Calculated properties

Task: estimate the r²SCAN result for Cr at the Ir(111)/TiN(111) coincidence interface with Ti-terminated TiN (lowest-energy site, one solute atom per 1.02 nm², 16:13 surface unit cell match, twist angle 13.9°, TiN strain 0.8% and 0.8%) (remark: an idealized interface, with no sites tried inside the TiN).
Answer: shortest Cr-Ir distance from the solute 2.67 Å, Bader charge of the Cr solute 1.13 e, Hirshfeld magnetic moment of the Cr solute 2.35 μB and Voronoi volume of the Cr solute 14.1 Å³